First-principles data

* 4H-SiC, Ge substitutional on Si adjacent to a vanadium substitutional on Si, 4H polytype, charge 0, spin 1/2, on the hexagonal site of Si and the quasi-cubic site of Si, about Cs symmetry, nucleus: Si with 4 C at 1.87 to 1.89 Å, 3.05 Å from the atom with the most spin, mean of 2 alike: PBEsol on HSE06 geometries spin-up minus spin-down electron count in the atom's Voronoi cell 0.009 electrons
* hexagonal La2O3 (space group P-3m1), Hf on La's site next to interstitial H, charge -1, spin 1/2, about Cs symmetry, nucleus: La with 7 O at 2.32 to 2.79 Å, 3.86 Å from the atom with the most spin, mean of 2 alike: PBEsol on HSE06 geometries (remark: a lower, rearranged state exists; the cell is far too small for this state) spin-up minus spin-down electron count in the atom's Voronoi cell 0.008 electrons
* monoclinic HfO2 (space group #14), Sn substitutional on Hf adjacent to a W substitutional on Hf, charge 0, spin 1, about C1 symmetry, nucleus: Hf with 7 O at 2.04 to 2.25 Å, 3.41 Å from the atom with the most spin: PBEsol on HSE06 geometries spin-up minus spin-down electron count in the atom's Voronoi cell 0.007 electrons
* HfSiO4 (space group #141), vanadium substitutional on Hf, charge -1, spin 1, about Cs symmetry, nucleus: Hf with 8 O at 2.10 to 2.29 Å, 3.52 Å from the atom with the most spin: r2SCAN on HSE06 geometries spin-up minus spin-down electron count in the atom's Voronoi cell 0.003 electrons
* Si, Au substitutional adjacent to an In substitutional, charge -1, spin 1/2, about Cs symmetry, nucleus: Si with 3 Si at 2.33 to 2.36 Å and 1 In at 2.54 Å, 4.57 Å from the atom with the most spin, mean of 2 alike: DD-PBE0 on HSE06 geometries spin-up minus spin-down electron count in the atom's Voronoi cell 0.029 electrons
* m-ZrO2, F substitutional on O adjacent to a Si substitutional on Zr, charge 0, spin 1/2, on the O site with 4 Zr at a mean 2.21 Å, about C1 symmetry, nucleus: F with 3 Zr at 2.21 to 2.33 Å and 1 O at 2.48 Å, part of the defect, 2.76 Å from the atom with the most spin: r2SCAN on HSE06 geometries (remark: this charge is never the stable one) spin-up minus spin-down electron count in the atom's Voronoi cell 0.049 electrons
* β-Si3N4, Pb substitutional on Si, charge -1, spin 1/2, about Cs symmetry, nucleus: Si with 4 N at 1.65 to 1.76 Å, 3.04 Å from the atom with the most spin, mean of 2 alike: DD-PBE0 on HSE06 geometries (remark: this charge is never the stable one) spin-up minus spin-down electron count in the atom's Voronoi cell 0.003 electrons
* α-Al2O3 (space group R-3c), Hf on Al's site next to Zr on Al's site, charge +1, spin 1/2, about C3 symmetry, nucleus: Zr with 6 O at 2.02 to 2.18 Å, part of the defect and with the most spin: PBEsol on HSE06 geometries spin-up minus spin-down electron count in the atom's Voronoi cell 0.406 electrons
* rutile SnO2 (space group #136), Y substitutional on Sn, charge 0, spin 1/2, about Cs symmetry, nucleus: Y with 6 O at 2.13 to 2.38 Å, part of the defect, 2.38 Å from the atom with the most spin: r2SCAN on HSE06 geometries spin-up minus spin-down electron count in the atom's Voronoi cell -0.007 electrons
* Ge, N substitutional adjacent to interstitial O, at the measured lattice, charge 0, spin 1/2, about C1 symmetry, nucleus: Ge with 4 Ge at 2.45 Å, 4.01 Å from the atom with the most spin: PBEsol on HSE06 geometries spin-up minus spin-down electron count in the atom's Voronoi cell 0.033 electrons
* HfZrO4 (space group Pc), F on O's site next to N on O's site, polar orthorhombic phase, Hf and Zr in alternate (001) planes, charge -1, spin 1/2, on the O site with 1 Hf and 2 Zr at a mean 2.11 Å and the O site with 2 Hf and 2 Zr at a mean 2.19 Å, about C1 symmetry, nucleus: Hf with 7 O at 2.05 to 2.26 Å, 3.24 Å from the atom with the most spin: r2SCAN on HSE06 geometries spin-up minus spin-down electron count in the atom's Voronoi cell 0.079 electrons
* bixbyite Y2O3, Al substitutional on Y adjacent to a Hf substitutional on Y, charge 0, spin 1/2, on the Y site with 6 O at a mean 2.28 Å and the Y site with 6 O at a mean 2.28 Å, about C1 symmetry, nucleus: Y with 6 O at 2.30 to 2.36 Å, 3.77 Å from the atom with the most spin: DD-PBE0 on HSE06 geometries spin-up minus spin-down electron count in the atom's Voronoi cell 0.156 electrons